1. K2Nb3Se6 in Amm2: r2SCAN+rVV10 shear modulus G 31 GPa, Young's modulus E 78 GPa
2. Zr5Te4 in I4/m, no. 87: DFT (r2SCAN) shear modulus G 35 GPa, Young's modulus E 90 GPa
3. HfTi2N3 in C2/m, no. 12: DFT (r2SCAN) shear modulus G 178 GPa, Young's modulus E 438 GPa
4. Bi2Sn2S5 in P-3m1, no. 164: r2SCAN+rVV10 shear modulus G 24 GPa, Young's modulus E 61 GPa